Q: What does r²SCAN give for the Σ7 (321) symmetric tilt boundary about [$\bar{1}$11] in CsCl-type NiAl with sulfur in place of aluminum (solute coverage 1.09 atoms/nm²) (remark: not checked against measurements)?
A: The most-stable-site segregation energy, bulk NiAl same-site reference, negative when bound is -1.24 eV.